First-principles data

Calculations on Mg2ScNbO6 (R3) (temperature: 300) with r²SCAN yield a lattice thermal conductivity along c at 300 K by the Boltzmann equation in r2SCAN of 9.03 W/(m K).